DFT results

| crystal | space group | theory | lowest ω_opt(Γ) (< 0 if imaginary) [cm^-1] |
|---|---|---|---|
| Ti3CO8 | #1 | hybrid DFT (HSE06) | 36.06 |